{"compound": "hexagonal WOsC", "space_group": "P6_3mc", "method": "r²SCAN", "magnetic moment [μB/atom]": 0.00}
{"compound": "monoclinic AgGaOS", "space_group": "P2_1/c", "method": "HSE", "formation energy [eV/atom]": -0.97}